DFT results

bare Si(001) slab with the (2×1) reconstruction, band of the Si-H stretch of SiH2 bonded to C and Ge (2 modes per cell) at the reacting site after the step SiH3CH3(g) → SiH2CH3* + H* (at the two atoms of one dimer (bare Si and bare Ge)), lateral cell size 2.4 nm² | rev-vdW-DF2 (remark: not checked against measurements; the product may have lower forms) | infrared intensity (per cell, field normal to the surface): 25 km/mol
SiO$_2$ (amorphous, surface OH: 4.1 nm⁻²), band of the antisymmetric deformation of CH3 bonded to O (4 modes per cell) at the reacting site after the step O-H* + Si(nPr)(OMe)3 → O-Si(nPr)(OMe)2* + MeOH, lateral cell size 1.5 nm² | r2SCAN+rVV10 (remark: not checked against measurements; one small patch, and a learned potential made the glass; the product may have lower forms) | infrared intensity (per cell, field normal to the surface): 5.3 km/mol